## SiH2I adsorbed on Si-terminated CoSi2(111) precovered with 2.7 Me-amd per nm², 1.49 nm² cell, Me-amd: N,N'-dimethylacetamidinate
rev-vdW-DF2 results
remark: an adsorbed state may be short-lived; the layer has a lower arrangement that the search missed
shortest bond from adsorbate Si to surface Co: 2.27 Å
shortest bond from adsorbate Si to surface Si: 2.73 Å
Si-H bond length within the adsorbate: 1.51 Å
Si-I bond length within the adsorbate: 2.61 Å